First-principles data

crystal; space group; theory; shear modulus (Hill average) [GPa]; Young's modulus (Hill average) [GPa]; Poisson's ratio (Hill average); longitudinal speed of sound in a polycrystal [km/s]; transverse speed of sound in a polycrystal [km/s]; elastic Debye temperature [K]
ordered Sr₀.₅Ca₀.₅Ti₂O₅; P1; MACE-MPA-0 (machine-learned potential); 37.31; 98.04; 0.314; 6.109; 3.182; 445.2